We ran HSE06 on r²SCAN geometries on an H atom (neighbours Zn at 1.82 Å (which has 3 O), In at 1.88 Å (5 O); nearest O at 2.66 and 2.69 Å) at an O vacancy holding two H (charge 0; as two H on metals; the missing O was bonded to 1 In and 3 Zn; nearest metals Zn at 1.9 Å, In at 2.0 Å, Zn at 2.1 Å, Zn at 2.9 Å and Zn at 3.1 Å) in low-density amorphous structure of InGaZnO4 at 4.75 grams per cubic centimetre (remark: such values missed their lab check, which had only other elements; a learned potential made the glass) and found that its NQCC C_Q for ²H is 0.061 MHz and its EFG asymmetry parameter η is 0.18.
We ran DFT (PBEsol) on the Σ49 (9-14)[11-2] symmetric tilt grain boundary in fcc Al (remark: not checked against measurements) and found that its work of separation, W_sep is 1.77 J m-2.
We ran RPBE//rev-vdW-DF2 on the reaction SiCl2SiCl3* → SiCl3* + SiCl2* on Si-terminated C54-TiSi2(111) precovered with 8.8 Si per nm² (periodic surface cell of 1.36 square nanometres) (remark: the barrier may be too high, as the path starts above the reactants' lowest state) and found that its forward barrier Ea,fwd, referenced to the adsorbed reactant is 1.27 eV, its reverse reaction barrier with respect to separately adsorbed products is 1.41 eV and its change in apparent activation energy relative to the clean surface, both measured from the gas phase is 0.60 eV.
We ran PBEsol on rescaled r²SCAN geometries on a freestanding (110) thin film (t = 0.41 nm) of iridium in Fm-3m (at 300 K, for charge transport in the [001] direction in a slab of 3 atomic planes) (remark: not checked against measurements) and found that its Sharvin conductance per width GSh/W at a Fermi-level offset of -0.2 eV is 5.71 G₀/nm, its Sharvin conductance per width GSh/W at a Fermi-level offset of -0.1 eV is 5.47 G₀/nm, its Sharvin conductance per width GSh/W at a Fermi-level offset of +0.1 eV is 11.4 G₀/nm and its Sharvin conductance per width GSh/W at a Fermi-level offset of +0.2 eV is 10.7 G₀/nm.